Simulation summary

Compound & Space group & observed & Method & Remark & Result \\
\hline
monoclinic Rb3AsBr6 & P21/c, #14 & - & r2SCAN with spin–orbit coupling & - & spin splitting ΔEVB 0.00 meV; spin-splitting coefficient αVB 0.00 eV Å; spin-orbit-induced spin splitting in the conduction band 0.00 meV; conduction-band spin-splitting coefficient α 0.00 eV Å \\
Ba2ZnUO6 & Fm-3m & - & DFT-r2SCAN & - & principal EFG component Vzz at the Ba site 0.00 ×10²¹ V/m²; principal EFG component Vzz at the Zn site 0.00 ×10²¹ V/m²; principal EFG component Vzz at the U site 0.00 ×10²¹ V/m²; principal EFG component Vzz at the O site 2.40 ×10²¹ V/m²; EFG asymmetry parameter η at the O site 0.00; modulus of the oxygen nuclear quadrupole coupling e²Qq/h 1.48 MHz \\
orthorhombic AlAsO4 & Cmcm, #63 & - & DFT-r2SCAN & - & Al 3p PDOS per atom integrated over occupied states 0.7; barycentre of the filled part of the Al 3p band referenced to the valence band edge Ev -4.79 eV; As 4s PDOS per atom integrated over occupied states 0.6; barycentre of the filled part of the As 4s band referenced to the valence band edge Ev -9.32 eV; As 4p PDOS per atom integrated over occupied states 1.2; barycentre of the filled part of the As 4p band referenced to the valence band edge Ev -5.42 eV \\
Sr2MgRhO6 & I4/m & - & DFT-r2SCAN & - & density 5.45 g/cm3 \\
Ca8Au3As2 & Cmmm & - & DFT-r2SCAN & - & interband part of Im ε(ω) at a photon energy of 3 eV 9.3; interband part of Im ε(ω) at a photon energy of 5 eV 5.1 \\
Ga4O3(BO3)2 & C2/m & band gap 4.46 eV (powder, hydrothermal synthesis) & DFT-HSE06 & - & calculated bandgap energy 5.32 eV \\
trigonal Ba2La3Ti2Nb2O15 & P-3c1, #165 & - & r2SCAN+U & - & magnetic moment at the Ti site 0.36 μ_B \\
cubic Fr2NaAcCl6 & Fm-3m, #225 & - & DFT-r2SCAN & - & electronic band gap at the r2SCAN level without SOC 5.68 eV \\
orthorhombic BaCaAl4O8 & Imm2, #44 & - & DFT-r2SCAN & - & Bader volume averaged over Ba sites 24.3 Å3; Bader volume averaged over Ca sites 12.1 Å3; Bader volume averaged over Al sites 3.5 Å3; Bader volume averaged over O sites 16.7 Å3 \\
Mg3Pt2Si4 & C2/m & - & DFT-r2SCAN & - & mean atomic volume 16.8 A^3/atom \\
tetragonal Ti5FeCo4 & P4/mmm, #123 & - & DFT-r2SCAN & metallic, and in good metals electrons carry most of the heat & ratio of bulk to shear moduli (K/G) 1.71; longitudinal elastic wave velocity (vl) 6.40 km s⁻¹; vt 3.67 km s⁻¹; average acoustic velocity 4.08 km s⁻¹; TD 512 K; amorphous limit of the lattice thermal conductivity 1.4 W/(m K) \\
monoclinic Cs3LiCu2Br8 & C2/m, #12 & - & r2SCAN+U+rVV10 & - & energy above the convex hull 52 meV per atom; density 4.16 g/cm3 \\
hexagonal Sc2NbAlB8 & P6/mmm, #191 & - & DFT-r2SCAN & - & modulus of rigidity 161 GPa; tensile modulus 388 GPa; Poisson's coefficient ν 0.20; density 4.38 g/cm3; hydrostatic bulk modulus 217 GPa; universal anisotropic index 1.7 \\
BaHfN2 & I-42d & - & DFT-r2SCAN & - & energy above the convex hull 68 meV per atom; cohesive energy 6.00 eV/atom; density 7.46 g/cm3; formation enthalpy with spin-orbit coupling -1.508 eV/atom \\
monoclinic C14H18Cl3NO2S & P21, #4 & - & r2SCAN+rVV10 shifted to the HSE06 gap & - & n (λ = 589 nm, E nearly ⊥ bc) 1.68; refractive index for 589 nm light polarised parallel to the b-axis 1.72; n at 589 nm along the indicatrix axis 3° from the crystallographic c axis 1.77 \\
La4PtN2Te2 & C2/m & - & r2SCAN+rVV10 & - & ΔHf -1.68 eV/atom \\
RhHg2 & P4/mmm & - & DFT-r2SCAN & - & interband part of Im ε(ω) at a photon energy of 0.5 eV 73; interband part of Im ε(ω) at a photon energy of 0.75 eV 27; interband part of Im ε(ω) at a photon energy of 1 eV 12; interband part of Im ε(ω) at a photon energy of 1.25 eV 8.8; interband part of Im ε(ω) at a photon energy of 1.5 eV 8.3; interband part of Im ε(ω) at a photon energy of 2 eV 6.7 \\
monoclinic BaCuS3 & P21, #4 & - & r2SCAN+rVV10 & - & electronic density of states at the Fermi level N(EF) 0.52 per eV per atom \\
Y8SnBi3Te4 & R-3m & - & r2SCAN+rVV10 & - & ratio of absorption cross-section to particle volume for a small sphere suspended in water at wavelengths of 400 to 700 nm 13 μm²/μm³; ratio of absorption cross-section to particle volume for a small sphere suspended in water at wavelengths of 700 to 1350 nm 11 μm²/μm³ \\
RaEuHfZrO6 & F-43m & - & DFT-r2SCAN & - & magnetic moment at the Eu site 6.89 μ_B \\
orthorhombic Sr11AlSb9 & Iba2, #45 & - & r2SCAN+rVV10 & - & Al–Sb nearest-neighbor distance 2.78 Å; shortest Sb–Sb bond length 2.86 Å; Sr–Sb nearest-neighbor distance 3.17 Å \\
tetragonal Ba2MgAg3In4 & P-4m2, #115 & - & DFT-r2SCAN & - & plasma energy 4.54 eV; √⟨v_F²⟩ 6.05 ×10⁵ m/s; product of electrical resistivity ρ and carrier mean free path λ 15.0 ×10⁻¹⁶ Ω m²; smallest principal plasma frequency 3.60 eV; highest plasma frequency ωp in any direction 4.94 eV; resistivity–mean free path product along the best axis 12.3 ×10⁻¹⁶ Ω m² \\
Ag2NiRhF8 & P2/m & - & r2SCAN+U & - & calculated total gap width in the non-metallic spin channel 2.13 eV \\
MnFeNiSn & F-43m & - & DFT-r2SCAN & - & Sn 5s PDOS per atom integrated over occupied states 1.4; centre of gravity of the occupied Sn 5s states with respect to the Fermi energy -8.71 eV; Sn 5p PDOS per atom integrated over occupied states 3.3; centre of gravity of the occupied Sn 5p states with respect to the Fermi energy -4.09 eV \\